First-principles data

At the PBEsol on HSE06 geometries level, a N_O-N_O pair in HfZrO4 (Pc, no. 7) (polar orthorhombic phase, Hf and Zr in alternate (001) planes, charge +3, spin 1/2, on the O site with 2 Hf and 1 Zr at a mean 2.11 Å and the O site with 2 Hf and 2 Zr at a mean 2.19 Å, about C1 symmetry, nucleus: O with 2 Hf at 2.04 to 2.15 Å and 1 Zr at 2.18 Å, 2.61 Å from the atom with the most spin) shows an a_iso(¹⁷O) of -9.30 MHz, an axial component of the ¹⁷O hyperfine tensor, (A∥ − A_iso)/2 of -4.47 MHz, an eQV_zz/h at the ¹⁷O nucleus of 0.69 MHz and a Voronoi spin population of the atom of 0.029 electrons.
At the HSE06 level, an Al_La-Y_La pair in hexagonal La2O3 (charge +1, spin 1/2, about C1 symmetry, nucleus: O with 1 O at 2.47 Å, 1 Y at 2.47 Å and 4 La at 2.58 to 3.17 Å, with the most spin) (remark: a lower, rearranged state exists) shows a ¹⁷O A-tensor eigenvalue of smallest magnitude of 71.0 MHz, an oxygen-17 hyperfine interaction tensor eigenvalue with the middle absolute value of 71.7 MHz, a largest-magnitude principal value of the ¹⁷O hyperfine tensor of -272 MHz and a core spin-polarisation contribution to A_iso(¹⁷O) of 99.1 MHz.
At the HSE06 on r2SCAN geometries level, an O atom (bonded to 2 In and 2 Ga; to 2 In and 1 Ga without the defect; 2.73 Å from the defect) at interstitial H (charge -1; as H on metal; nearest metals Zn at 1.8 Å, In at 1.8 Å, In at 2.7 Å, Zn at 3.3 Å and Zn at 3.3 Å) in non-crystalline In–Ga–Zn oxide with [In]:[Ga]:[Zn] = 3:2:1 (remark: such values missed their lab check; a learned potential made the glass; usually not the lowest form at this charge; the sign means little, as η is near 1) shows a ¹⁷O quadrupole coupling constant (C_Q) of 2.75 MHz.
At the TASK level, a near-interface Si dangling bond (three N neighbours) with an extra S, Si3N4 on polar-face GaN (interface 2 between GaN (N face, (000-1)) and amorphous Si3N4, 1.0 Å into the Si3N4) (remark: one site in one model; a metastable level in HSE06; a lower structure may be missing; the passivant also bonds to other atoms; the same calculation in HSE06 missed its lab check) shows a thermodynamic charge transition level ε(0/-1) referenced to the GaN valence band maximum of 1.18 eV.